Computed values

[r2SCAN meta-GGA] trigonal barium disilicide [P-3m1, #164], +0.75% biaxial strain in the (10-10) plane: density of states within about 0.2 eV of the Fermi level = 0.277 states/eV per atom, mean Fermi velocity = 5.616 10⁵ m/s, energy relative to the unstrained cell = 0.775 meV/atom, mean in-plane stress, positive in tension = 0.742 GPa
[rVV10] Hf2Se3Te [Cm]: density of states within about 0.2 eV of the Fermi level = 0.088 states/eV per atom, shear modulus (Hill average) = 21.01 GPa, Young's modulus (Hill average) = 51.82 GPa, Poisson's ratio (Hill average) = 0.233
[HSE06 hybrid DFT] ZrNi2Sn intermetallic [P63/mmc, #194]: density of states within about 0.2 eV of the Fermi level = 0.516 states/eV per atom
[r2SCAN meta-GGA] ordered Nb0.5Ta0.5Mo2 [Cmmm, #65], +1.5% shear strain between [100] and [001]: density of states within about 0.2 eV of the Fermi level = 0.410 states/eV per atom, energy relative to the unstrained cell = 1.761 meV/atom, shear stress = 2.324 GPa
[SOGGA] strontium lanthanum oxide (SrLaO4) [Cm, #8], +1.5% biaxial strain in the (100) plane (remark: doubtful: the average over energy may be far from the value at the Fermi level itself, and can even change the other way): density of states within about 0.2 eV of the Fermi level = 1.104 states/eV per atom
[DFT (PBEsol)] Pd2In3 intermetallic [P-3m1, #164], +2% uniaxial strain along [11-20]: density of states within about 0.2 eV of the Fermi level = 0.301 states/eV per atom, energy relative to the unstrained cell = 2.284 meV/atom, uniaxial stress, positive in tension = 1.831 GPa
[r2SCAN meta-GGA] Zr3Ti2Zn intermetallic [P4/mmm, #123]: density of states within about 0.2 eV of the Fermi level = 1.329 states/eV per atom
[r2SCAN meta-GGA] Pd3Cu5 intermetallic [Cmmm, #65], +0.8% uniaxial strain along [001] (remark: doubtful): density of states within about 0.2 eV of the Fermi level = 0.376 states/eV per atom
[HSE06 hybrid DFT] CdY2Ag intermetallic [P4/mmm, #123]: density of states within about 0.2 eV of the Fermi level = 0.600 states/eV per atom, mean Fermi velocity = 5.096 10⁵ m/s
[r2SCAN meta-GGA] Ni3Sn-type InNi3, +4.5% biaxial strain in the (11-20) plane, other dimensions held: density of states within about 0.2 eV of the Fermi level = 0.924 states/eV per atom, spin polarisation near the Fermi level = -52.84 %, largest spin moment on one atom = 0.454 μB, energy relative to the unstrained cell = 54.17 meV/atom, mean in-plane stress, positive in tension = 13.10 GPa
[r2SCAN+SOC] TiPtAu intermetallic [P4/nmm, #129]: density of states within about 0.2 eV of the Fermi level = 0.398 states/eV per atom
[DFT (PBEsol)] TaHfW3 intermetallic [I4mm, #107], on the lattice of TaNbW3: density of states within about 0.2 eV of the Fermi level = 0.783 states/eV per atom, Drude plasma energy (mean over directions) = 6.973 eV, Drude plasma energy (in the basal plane) = 7.477 eV, resistivity times mean free path, ρλ (mean over directions) = 6.863 10⁻¹⁶ Ω m², resistivity times mean free path, ρλ (in the basal plane) = 5.872 10⁻¹⁶ Ω m², resistivity times mean free path, ρλ (along c) = 10.36 10⁻¹⁶ Ω m²
[DFT (PBEsol)] TaCu intermetallic [P4/nmm, #129]: density of states within about 0.2 eV of the Fermi level = 0.905 states/eV per atom, mean Fermi velocity = 3.159 10⁵ m/s
[HISS] inverse Heusler CoFe2Si, +1.5% biaxial strain in the (001) plane (remark: doubtful: the run may have ended in a false, metastable or unconverged electronic or spin state): density of states within about 0.2 eV of the Fermi level = 0.499 states/eV per atom, spin polarisation near the Fermi level = -55.54 %, largest spin moment on one atom = 3.144 μB, energy relative to the unstrained cell = 4.345 meV/atom, mean in-plane stress, positive in tension = 2.959 GPa
[HSE06 hybrid DFT] strontium iron cobalt silicide (SrFeCoSi2) [I-4m2, #119], +1.5% biaxial strain in the (001) plane: density of states within about 0.2 eV of the Fermi level = 0.297 states/eV per atom, energy relative to the unstrained cell = 6.400 meV/atom, mean in-plane stress, positive in tension = 4.025 GPa
[vdW-DF3-opt2] Ir2PdAl3 [P4/mmm]: density of states within about 0.2 eV of the Fermi level = 0.189 states/eV per atom